{"formula": "BaZn2AlGe", "sg": "I4mm", "case": "(100) surface, 6.7 Å film", "xc": "GGA-PBEsol", "D(E) averaged from about 0.2 eV below to about 0.2 eV above EF [states/eV per atom]": 0.424}
{"formula": "Sc-Cu-Sn compound Sc₂Cu₂Sn", "sg": "P4/mbm, No. 127", "case": "(100) face, 7.1 Å film", "xc": "HSE06", "remark": "doubtful", "D(E) averaged from about 0.2 eV below to about 0.2 eV above EF [states/eV per atom]": 0.543}
{"formula": "Fe-Ir-Ni compound FeIr₂Ni₈", "sg": "C2/m, No. 12", "case": "(110) face, 3.4 Å film", "xc": "GGA-PBEsol", "D(E) averaged from about 0.2 eV below to about 0.2 eV above EF [states/eV per atom]": 1.769, "spin polarization near the Fermi level [%]": -34.80, "maximum local spin moment [μ_B]": 2.961}
{"formula": "GeLaNNi", "sg": "P4/nmm, No. 129", "xc": "LDA", "D(E) averaged from about 0.2 eV below to about 0.2 eV above EF [states/eV per atom]": 0.508}
{"formula": "Pt2Au3Ag2", "sg": "C2/m", "xc": "r²SCAN", "D(E) averaged from about 0.2 eV below to about 0.2 eV above EF [states/eV per atom]": 0.388}
{"formula": "BaAu2Ga2", "sg": "I4/mmm", "case": "(100) surface, 6.8 Å film", "xc": "WC", "D(E) averaged from about 0.2 eV below to about 0.2 eV above EF [states/eV per atom]": 0.523}
{"formula": "TiAl2", "sg": "Pmmn", "xc": "WC", "D(E) averaged from about 0.2 eV below to about 0.2 eV above EF [states/eV per atom]": 0.716}
{"formula": "TaCo2Al", "sg": "Fm-3m", "case": "(110) surface, 8.3 Å film", "xc": "HSE06", "D(E) averaged from about 0.2 eV below to about 0.2 eV above EF [states/eV per atom]": 0.215, "spin polarization near the Fermi level [%]": 69.87, "maximum local spin moment [μ_B]": 1.535}
{"formula": "half-Heusler PtSbTm", "xc": "LDA", "D(E) averaged from about 0.2 eV below to about 0.2 eV above EF [states/eV per atom]": 5.440, "Fermi velocity averaged over the Fermi surface [10⁵ m/s]": 0.453, "spin polarization near the Fermi level [%]": -92.36, "maximum local spin moment [μ_B]": 1.531}
{"formula": "GeSiSn", "sg": "Imma, No. 74", "xc": "GAM", "D(E) averaged from about 0.2 eV below to about 0.2 eV above EF [states/eV per atom]": 0.033}
{"formula": "Fr2BiF6", "case": "(10-11) film, about 8 Å thick (on the ordered crystal's own axes), with Br for the outermost F", "xc": "HISS", "D(E) averaged from about 0.2 eV below to about 0.2 eV above EF [states/eV per atom]": 0.124}
{"formula": "Sr-Ca-Mg compound Sr₂CaMg₃", "case": "slab cut parallel to the (110) plane, about 9 Å thick (on the ordered crystal's own axes), with Y for the outermost Ca", "xc": "r²SCAN", "D(E) averaged from about 0.2 eV below to about 0.2 eV above EF [states/eV per atom]": 1.112}
{"formula": "Ti₂VSi₃ (titanium vanadium silicide)", "sg": "Amm2, No. 38", "case": "(010) face, 9.3 Å film", "xc": "r²SCAN", "D(E) averaged from about 0.2 eV below to about 0.2 eV above EF [states/eV per atom]": 0.692}
{"formula": "Ti-Ag compound TiAg", "case": "slab cut parallel to the (101) plane, about 14 Å thick, with Cd for the outermost Ag", "xc": "BLYP", "D(E) averaged from about 0.2 eV below to about 0.2 eV above EF [states/eV per atom]": 0.815}
{"formula": "Sr-Cu compound Sr₂Cu", "sg": "Pnma, No. 62", "case": "(010) face, 8.6 Å film", "xc": "HISS", "D(E) averaged from about 0.2 eV below to about 0.2 eV above EF [states/eV per atom]": 0.744}
{"formula": "Cu-Al compound Cu₈Al", "case": "slab cut parallel to the (100) plane, about 8 Å thick ({110} on the underlying cubic axes)", "xc": "SOGGA", "remark": "doubtful", "D(E) averaged from about 0.2 eV below to about 0.2 eV above EF [states/eV per atom]": 0.293}
{"formula": "U4ReOsAl6", "sg": "P-3m1", "case": "(10-10) surface, 4.5 Å film", "xc": "GGA-PBEsol", "D(E) averaged from about 0.2 eV below to about 0.2 eV above EF [states/eV per atom]": 1.586, "spin polarization near the Fermi level [%]": 29.50, "maximum local spin moment [μ_B]": 1.049}
{"formula": "Ta-Cu compound Ta₅Cu", "sg": "C2/m, No. 12", "case": "(110) face, 9.6 Å film", "xc": "r²SCAN", "D(E) averaged from about 0.2 eV below to about 0.2 eV above EF [states/eV per atom]": 0.858}
{"formula": "RhGaSb", "sg": "F-43m", "case": "(110) surface, 8.6 Å film", "xc": "r²SCAN", "D(E) averaged from about 0.2 eV below to about 0.2 eV above EF [states/eV per atom]": 0.473}
{"formula": "Ti₃Te₄ (titanium telluride)", "sg": "C2/m, No. 12", "case": "(110) face, 10.7 Å film", "xc": "LDA", "D(E) averaged from about 0.2 eV below to about 0.2 eV above EF [states/eV per atom]": 0.929}
{"formula": "Pu-Pt compound Pu₂Pt", "sg": "Pnma, No. 62", "case": "(001) face, 13.8 Å film", "xc": "GGA-PBEsol", "D(E) averaged from about 0.2 eV below to about 0.2 eV above EF [states/eV per atom]": 4.178, "spin polarization near the Fermi level [%]": 88.10, "maximum local spin moment [μ_B]": 5.190}
{"formula": "Ru-Ir-Co compound RuIr₄Co₃", "sg": "P4/mmm, No. 123", "case": "(110) face, 5.6 Å film", "xc": "GGA-PBEsol", "D(E) averaged from about 0.2 eV below to about 0.2 eV above EF [states/eV per atom]": 1.663, "spin polarization near the Fermi level [%]": -14.12, "maximum local spin moment [μ_B]": 1.204}
{"formula": "YNb2B6", "sg": "P6/mmm", "case": "(10-10) surface, 4.7 Å film", "xc": "HISS", "D(E) averaged from about 0.2 eV below to about 0.2 eV above EF [states/eV per atom]": 0.365}
{"formula": "Ag-Al compound AgAl₆", "sg": "I4/mmm, No. 139", "case": "(001) face, 13.7 Å film", "xc": "TASK", "D(E) averaged from about 0.2 eV below to about 0.2 eV above EF [states/eV per atom]": 0.321}